UPt4Au(110) slab [F-43m, #216], terminated by half a plane of Pt over UPt2Au by r2SCAN => outer atoms move out from slab middle (Pt) -0.36 Å
Mg2Ge2As3P(100) slab [C2, #5], terminated by half a plane of As over MgGe by r2SCAN => outer atoms move out from slab middle (As) 0.12 Å
MgCd4Te5(11-20) slab [R3m, #160], terminated by MgCd4Te5 over MgCd4Te5 by r²SCAN+rVV10 => outer atoms move out from slab middle (Mg) -0.58 Å, outer atoms move out from slab middle (Cd) -0.59 Å
YRh2Si2 [I4/mmm], (001) surface, ending in half a plane of Y over Si by r2SCAN => outer atoms move out from slab middle (Y) -0.36 Å
Zn2VO(PO4)2 [I4cm], (100) surface, ending in half a plane of VO over O by r²SCAN+U => outer atoms move out from slab middle (V) -1.11 Å, outer atoms move out from slab middle (O) 0.36 Å
Ta2PdS6(20-1) slab [C2/m, #12], terminated by S over 2 S by r²SCAN+rVV10 => outer atoms move out from slab middle (S) 0.02 Å
Ti5RhSb2(101) slab [I4/mcm, #140], terminated by Ti over Sb by r2SCAN => outer atoms move out from slab middle (Ti) -0.39 Å
CdInPS(11-20) slab [R3m, #160], terminated by CdInPS over CdInPS by r²SCAN+rVV10 => outer atoms move out from slab middle (Cd) -0.44 Å, outer atoms move out from slab middle (In) -0.46 Å, outer atoms move out from slab middle (P) 0.30 Å, outer atoms move out from slab middle (S) 0.07 Å
Hf2Ni3Si4 [Cmce], (010) surface, ending in Ni over Si by r2SCAN => outer atoms move out from slab middle (Ni) -0.20 Å
hexagonal PuH3 [P63/mmc], (10-10) surface, ending in half a plane of H over PuH2 by r2SCAN => outer atoms move out from slab middle (H) 0.07 Å
Co5Ga6(101) slab [Immm, #71], terminated by half a plane of Co over 2 Ga by r2SCAN => outer atoms move out from slab middle (Co) -0.12 Å
Cu4FeGe2S7(100) slab [C2, #5], terminated by CuS over CuS and GeS by r2SCAN => outer atoms move out from slab middle (Cu) -0.89 Å, outer atoms move out from slab middle (S) 0.12 Å
TlCu4Se3(100) slab [P4/mmm, #123], terminated by half a plane of Cu2Se2 over TlCu2Se by r2SCAN => outer atoms move out from slab middle (Cu) -0.42 Å, outer atoms move out from slab middle (Se) 0.17 Å
Mg3Ag4(101) slab [I4/mmm, #139], terminated by half a plane of Mg over Mg and Ag by r2SCAN => outer atoms move out from slab middle (Mg) -0.15 Å
LaY3Se6(30-1) slab [P2_1/m, #11], terminated by Se over 2 Se by r²SCAN+rVV10 => outer atoms move out from slab middle (Se) -0.10 Å
SnP4O11(110) slab [Cmce, #64], terminated by O (out of PO2) over PO (out of PO2) and PO2 by r2SCAN => outer atoms move out from slab middle (O) 0.00 Å